{"formula": "(101) face of alpha-cristobalite SiO2 with 2.4 O-bound trimethylsilyl groups and 2.4 OH groups per square nanometre", "case": "C atom (in a molecule with no bond to the surface; bonded to 2 H, O and C) of intact adsorbed BuOH, surface concentration Γ = 0.61 nm⁻²", "xc": "r²SCAN+rVV10", "remark": "one of several forms of this termination", "bond length C-H [Å]": 1.10, "bond length C-O [Å]": 1.44, "bond length C-C [Å]": 1.52, "height above the adsorbate-free surface's top heavy atom [Å]": -1.2}
{"formula": "hydroxylated (-111) surface of monoclinic HfO2 with 2.3 terminal and 2.3 bridging OH groups per nm²", "case": "C atom (in C6H14O2Ti; bonded to 3 H and C; 2.4 Å above the adsorbate-free surface's top heavy atom; one of 2 alike) of the adsorbed product of the step O-H* + O-Ti(OiPr)3* → (O)2Ti(OiPr)2* + iPrOH (earlier: Ti(OiPr)4 binds at O-H and loses OiPr as iPrOH), surface concentration Γ = 0.76 nm⁻²", "xc": "r²SCAN+rVV10", "remark": "the product may have lower forms", "bond length C-H [Å]": 1.09, "bond length C-C [Å]": 1.52}
{"formula": "hydroxylated anatase TiO2 (001) facet with 4.7 singly coordinated OH groups per nm²", "case": "C atom (bonded to 3 H and O; one of 4 alike) of intact adsorbed Hf(OMe)4, surface concentration Γ = 0.78 nm⁻²", "xc": "r²SCAN+rVV10", "remark": "the real surface's full reconstruction is left out", "bond length C-H [Å]": 1.09, "bond length C-O [Å]": 1.43, "height above the adsorbate-free surface's top heavy atom [Å]": 1.4}